crystal & case & method & remark & C_Q (e²qQ/h) of ¹⁷O [MHz] & EFG asymmetry parameter η \\
\hline
low-density a-InGaZnO4 model with ρ = 5.53 g·cm⁻³ & O atom (bonded to 3 In at 2.08 to 2.22 Å), pristine structure from quench run 5 & DFT-r2SCAN & such values missed their lab check; a learned potential made the glass & 2.18 & 0.39 \\